Calculated properties

Fe8Ir in I4/mmm by r2SCAN+DMFT at 600 K with a fixed double counting => relative change in resistivity for a tenfold reduction in the assumed scattering rate 11 %, thermoelectric power factor S²σ of the paramagnetic phase at 600 K from DMFT 0.0 μW/(cm K²), paramagnetic DMFT electronic thermal conductivity at 600 K 20.3 W/mK
Os17Re12 in No. 217 by r2SCAN+DMFT at 600 K with a fixed double counting => relative change in resistivity for a tenfold reduction in the assumed scattering rate 68 %
CsCr2Te4 in P2/m by r2SCAN+DMFT at 600 K with a fixed double counting => relative change in resistivity for a tenfold reduction in the assumed scattering rate 50 %